Calculations on the etch step (*O)2Si(OH)2 + HF(g) → (*O)SiF(OH)2 + *OH (HF breaking the Si-O back bond, with a neighbouring group of the surface as the proton's relay) on amorphous SiO2 surface bearing 4.1 OH per square nanometre (one Si at the site coordinated before the step to O at 1.60, 1.63, 1.64 and 1.64 Å, 1.45 nm² simulation cell) with ωB97M-V//r²SCAN+rVV10 (remark: not checked against measurements; one patch of a glass that a learned potential made; one site of one small amorphous model; the surface is metastable, as it has a lower form) yield a reactant adsorption energy before reaction (negative means binding) of -0.64 eV, a reaction energy relative to the separated reactants of -0.56 eV and a reaction energy relative to the separated reactants, at the most favorable site found of -0.76 eV.